* (0001)-oriented AlN with three-quarters of a monolayer of fluorine atoms, referenced to the topmost aluminum layer, In atom (in C2H6In; bonded to 2 C, and to 2 F of the surface) of reacted InMe3 (split into C2H6In (on Al and F) and CH3 (on Al)), areal coverage of 1.00 per square nanometer: HSE06 ΔSCF on r2SCAN+rVV10 geometries (remark: not checked against measurements; the slab has an unscreened polarization field; other products may be lower) In 3d5/2 core-level shift vs. In bonded to 3 C in gas-phase TMIn 1.40 eV